KTl2NpCl8 (P2/m) was studied in r2SCAN+rVV10, where its magnetisation equals 0.060 T and its spin polarisation at Fermi level equals 29 %.
PtRhNi6 (P4/mmm, no. 123) was studied in r²SCAN, where its magnetisation equals 0.78 T and its spin polarisation at Fermi level equals -76 %.
Within r²SCAN, A-site-ordered perovskite Sn4Cu3SrO12 is found to have a magnetisation of 0.15 T.
Within r2SCAN+rVV10, Cu3BrCl3 (P63/m) is found to have a magnetisation of 0.028 T and a spin polarisation at Fermi level of -20 %.
Within r²SCAN, MgFe3Pd12 (P4/mmm) is found to have a magnetisation of 0.68 T and a spin polarisation at Fermi level of -50 %.
Within r²SCAN, Ni2MgLa2 (Immm, no. 71) is found to have a magnetisation of 0.031 T and a spin polarisation at Fermi level of 5 %.
Within r²SCAN, In3Eu8 (P-1, no. 2) is found to have a magnetisation of 1.72 T and a spin polarisation at Fermi level of 89 %.
Within r²SCAN, Ca2Ce3PuN6 (C2/m) is found to have a magnetisation of 0.37 T and a spin polarisation at Fermi level of 99 %.
Within r²SCAN, InNi2Sr2 (Cmmm, no. 65) is found to have a magnetisation of 0.042 T and a spin polarisation at Fermi level of -12 %.
Within r²SCAN, Sn3La5Sr (P63/mcm, no. 193) is found to have a magnetisation of 0.14 T and a spin polarisation at Fermi level of -21 %.
Within r²SCAN, K2Cu5(OH)4Cl8·2H2O (Pc, no. 7) is found to have a magnetisation of 0.026 T.
PtCeSb (F-43m, no. 216) was studied in r2SCAN+rVV10, where its magnetisation equals 0.15 T.